Simulation summary

Q: What does optB88-vdW give for the neutral aluminum self-interstitial in aluminium nitride (AlN) (36-site supercell, μ_Al at the Al-rich limit) (remark: doubtful: it includes the strain energy of another functional's geometry)?
A: The formation energy E_f is 10.45 eV.

Task: estimate the PBE+D3(BJ) result for a neutral I vacancy in RuPd4AlI2 (I4/mmm) (32-atom cell, from the pure elements).
Answer: formation energy E_f 2.20 eV

Task: estimate the PBEsol result for a neutral aluminum antisite on the copper site in AuCuAl4 (I422) (relative to the pure elements, supercell of 24 atoms).
Answer: formation energy E_f 0.48 eV

Q: What does PET-MAD-S 1.6 (machine-learned potential) give for the neutral sulfur self-interstitial in polydymite (trinickel tetrasulfide) (28-site supercell, μ_S at the S-rich limit)?
A: The formation energy E_f is 3.16 eV.